First-principles data

r2SCAN+rVV10 run on amorphous SiO_x network with stoichiometry x = 1.75 (represented by Si40O70), reaction Si-O + HBr → Si-Br + H-O of one molecule with one Si-O bond, transition-state structure at one low-product-energy Si–O bond of 1.64 Å, attacked Si with 4 O neighbours, leaving O with 2 Si neighbours, bond angle 128° to it at the leaving O (remark: the glass is a bond-switching model; other bonds change too; a higher saddle may lie on the way) finished: QTAIM charge of the attacked Si center = 3.15 e, net atomic charge of the leaving O from Bader analysis = -1.55 e, Bader charge q of the Br from the incoming molecule = -0.68 e, net Bader charge on the transferring H = 0.61 e
PBEsol on HSE06 geometries run on ZB InP, sodium incorporated on the indium sublattice, charge -1, spin 1/2, about C3v symmetry, nucleus: P with 3 In at 2.55 to 2.56 Å and 1 Na at 2.79 Å, with the most spin (remark: the isotropic part lacks core polarization; in a test radical the isotropic part was over 25% off the all-electron value) finished: A_iso(³¹P) = 85.6 MHz, anisotropic part of the ³¹P hyperfine tensor, (A∥ − a_iso)/2 = 147 MHz
LDA + Landauer transport run on (011)-twinned MnP-type NiSi with Si replaced by Mn at the twin boundary, solute coverage 3.01 atoms/nm² (remark: the same calculation in r2SCAN missed its lab check on pure metals' clean boundaries; the solute hardly binds there; the solute's site lies off the boundary plane; the solute changed the boundary's structure; what a magnetic solute adds depends strongly on the functional; may not be converged) finished: spin-resolved specific resistance (spin up) = 4.88 fΩ m², specific resistance, ↓ spin channel only = 4.09 fΩ m²
r2SCAN + defect scattering theory run on Al3Lu [Pm-3m], complex of oxygen at an interstitial site and an aluminum monovacancy, in a hole beside the vacant site (remark: not checked against measurements; another form may be the real one) finished: residual resistivity increase per at.% of defects, dilute limit = 18.6 μΩ cm per at.%